Calculated properties

crystal, symmetry, functional, result
CsAcHgSe3, Cmcm, r2SCAN+rVV10, Cs-site Vzz 1.41 ×10²¹ V/m²; (Vxx − Vyy)/Vzz at the Cs site 0.25; Cs quadrupolar coupling constant CQ (absolute value) 0.117 MHz; highest Cs NQR frequency 0.025 MHz; Ac-site Vzz -6.55 ×10²¹ V/m²; (Vxx − Vyy)/Vzz at the Ac site 0.56
rhombohedral Mn3Na2Br6Cl2, R-3m, r2SCAN+U+rVV10, Na-site Vzz -0.51 ×10²¹ V/m²; (Vxx − Vyy)/Vzz at the Na site 0.00; Na quadrupolar coupling constant CQ (absolute value) 1.27 MHz; highest Na NQR frequency 0.635 MHz; Mn-site Vzz 0.80 ×10²¹ V/m²; (Vxx − Vyy)/Vzz at the Mn site 0.58
orthorhombic MoZnSr2N4, Pmmn, r²SCAN, Sr-site Vzz 10.3 ×10²¹ V/m²; (Vxx − Vyy)/Vzz at the Sr site 0.68; Sr quadrupolar coupling constant CQ (absolute value) 76.1 MHz; highest Sr NQR frequency 12.2 MHz; Zn-site Vzz -3.08 ×10²¹ V/m²; (Vxx − Vyy)/Vzz at the Zn site 0.70
La2Ga3Ge, Pmm2, r²SCAN, Ge-site Vzz -6.43 ×10²¹ V/m²; (Vxx − Vyy)/Vzz at the Ge site 0.23; Ge quadrupolar coupling constant CQ (absolute value) 30.5 MHz; highest Ge NQR frequency 5.05 MHz
orthorhombic AlCu3, Pmmm, r²SCAN, Al-site Vzz -0.63 ×10²¹ V/m²; (Vxx − Vyy)/Vzz at the Al site 0.80; Al quadrupolar coupling constant CQ (absolute value) 2.23 MHz; highest Al NQR frequency 0.610 MHz
monoclinic Cu2P3O10, P2_1/m, r²SCAN, Cu-site Vzz 11.9 ×10²¹ V/m²; (Vxx − Vyy)/Vzz at the Cu site 0.81; Cu quadrupolar coupling constant CQ (absolute value) 63.4 MHz; highest Cu NQR frequency 35.0 MHz
monoclinic C10H8N2S2, P2_1/c, r2SCAN+rVV10, N-site Vzz -7.53 ×10²¹ V/m²; (Vxx − Vyy)/Vzz at the N site 0.04; N quadrupolar coupling constant CQ (absolute value) 3.72 MHz; highest N NQR frequency 2.83 MHz; S-site Vzz 16.4 ×10²¹ V/m²; (Vxx − Vyy)/Vzz at the S site 0.81
KCaCrO4, P21/m, r2SCAN+U, K-site Vzz -1.36 ×10²¹ V/m²; (Vxx − Vyy)/Vzz at the K site 0.17; K quadrupolar coupling constant CQ (absolute value) 1.99 MHz; highest K NQR frequency 0.999 MHz; Ca-site Vzz 1.95 ×10²¹ V/m²; (Vxx − Vyy)/Vzz at the Ca site 0.58
tetragonal PdLaPO, P4/nmm, r²SCAN, La-site Vzz 8.62 ×10²¹ V/m²; (Vxx − Vyy)/Vzz at the La site 0.00; La quadrupolar coupling constant CQ (absolute value) 42.9 MHz; highest La NQR frequency 9.20 MHz; P-site Vzz 0.21 ×10²¹ V/m²; (Vxx − Vyy)/Vzz at the P site 0.00
SrSc2S4, Cmcm, r²SCAN, Sr-site Vzz 4.90 ×10²¹ V/m²; (Vxx − Vyy)/Vzz at the Sr site 0.03; Sr quadrupolar coupling constant CQ (absolute value) 36.1 MHz; highest Sr NQR frequency 6.02 MHz; Sc-site Vzz -2.72 ×10²¹ V/m²; (Vxx − Vyy)/Vzz at the Sc site 0.34
alpha-BiB3O6, C2, r²SCAN, Bi-site Vzz -54.2 ×10²¹ V/m²; (Vxx − Vyy)/Vzz at the Bi site 0.67; Bi quadrupolar coupling constant CQ (absolute value) 553 MHz; highest Bi NQR frequency 88.8 MHz
hexagonal SnTi4SiC2, P-6m2, r²SCAN, Sn-site Vzz -29.1 ×10²¹ V/m²; (Vxx − Vyy)/Vzz at the Sn site 0.00; Si-site Vzz -8.46 ×10²¹ V/m²; (Vxx − Vyy)/Vzz at the Si site 0.00; C-site Vzz 0.18 ×10²¹ V/m²; (Vxx − Vyy)/Vzz at the C site 0.00
monoclinic CaLaMgAl2Si3O13H, P2_1/m, r²SCAN, Ca-site Vzz -4.73 ×10²¹ V/m²; (Vxx − Vyy)/Vzz at the Ca site 0.27; Ca quadrupolar coupling constant CQ (absolute value) 4.67 MHz; highest Ca NQR frequency 0.993 MHz; La-site Vzz -17.6 ×10²¹ V/m²; (Vxx − Vyy)/Vzz at the La site 0.17
Na3TlY2O6, C2/m, r²SCAN, Tl-site Vzz 9.18 ×10²¹ V/m²; (Vxx − Vyy)/Vzz at the Tl site 0.08; Y-site Vzz 4.78 ×10²¹ V/m²; (Vxx − Vyy)/Vzz at the Y site 0.00
rhombohedral Mg16CaBa2, R3m, r²SCAN, Ca-site Vzz 1.76 ×10²¹ V/m²; (Vxx − Vyy)/Vzz at the Ca site 0.00; Ca quadrupolar coupling constant CQ (absolute value) 1.74 MHz; highest Ca NQR frequency 0.373 MHz
Sr2CuP2, C2/m, r²SCAN, Cu-site Vzz 9.64 ×10²¹ V/m²; (Vxx − Vyy)/Vzz at the Cu site 0.23; Cu quadrupolar coupling constant CQ (absolute value) 51.3 MHz; highest Cu NQR frequency 25.9 MHz
tetragonal Co2Sr5N4, P4/ncc, r²SCAN, Co-site Vzz -3.63 ×10²¹ V/m²; (Vxx − Vyy)/Vzz at the Co site 0.89; Co quadrupolar coupling constant CQ (absolute value) 36.8 MHz; highest Co NQR frequency 7.22 MHz; N-site Vzz 2.07 ×10²¹ V/m²; (Vxx − Vyy)/Vzz at the N site 0.55
Mg2Pt3Ga, R-3m, r²SCAN, Mg-site Vzz -0.73 ×10²¹ V/m²; (Vxx − Vyy)/Vzz at the Mg site 0.00; Mg quadrupolar coupling constant CQ (absolute value) 3.54 MHz; highest Mg NQR frequency 1.06 MHz; Ga-site Vzz -11.2 ×10²¹ V/m²; (Vxx − Vyy)/Vzz at the Ga site 0.00
orthorhombic CoLaSrO4, Cmcm, r2SCAN+U, Sr-site Vzz -2.35 ×10²¹ V/m²; (Vxx − Vyy)/Vzz at the Sr site 0.28; Sr quadrupolar coupling constant CQ (absolute value) 17.3 MHz; highest Sr NQR frequency 2.87 MHz; La-site Vzz -7.93 ×10²¹ V/m²; (Vxx − Vyy)/Vzz at the La site 0.26
monoclinic IBrCl5, C2, r2SCAN+rVV10, Br-site Vzz 127 ×10²¹ V/m²; (Vxx − Vyy)/Vzz at the Br site 0.06; Br quadrupolar coupling constant CQ (absolute value) 947 MHz; highest Br NQR frequency 474 MHz
triclinic SnKRbSe3, P-1, r2SCAN+rVV10, Rb-site Vzz -3.17 ×10²¹ V/m²; (Vxx − Vyy)/Vzz at the Rb site 0.80; Rb quadrupolar coupling constant CQ (absolute value) 10.2 MHz; highest Rb NQR frequency 5.63 MHz; K-site Vzz 0.65 ×10²¹ V/m²; (Vxx − Vyy)/Vzz at the K site 0.48
triclinic C28H12F4N4O2S2, P-1, r2SCAN+rVV10, O-site Vzz 17.0 ×10²¹ V/m²; (Vxx − Vyy)/Vzz at the O site 0.65; O quadrupolar coupling constant CQ (absolute value) 10.5 MHz; highest O NQR frequency 2.94 MHz; S-site Vzz 18.7 ×10²¹ V/m²; (Vxx − Vyy)/Vzz at the S site 0.94
monoclinic Zn6Au3Ag, P2_1/m, r²SCAN, Ag-site Vzz -2.20 ×10²¹ V/m²; (Vxx − Vyy)/Vzz at the Ag site 0.57
KGd2CuMo4O16, C2/c, r²SCAN, K-site Vzz -2.55 ×10²¹ V/m²; (Vxx − Vyy)/Vzz at the K site 0.63; K quadrupolar coupling constant CQ (absolute value) 3.71 MHz; highest K NQR frequency 1.97 MHz; Gd-site Vzz -4.98 ×10²¹ V/m²; (Vxx − Vyy)/Vzz at the Gd site 0.54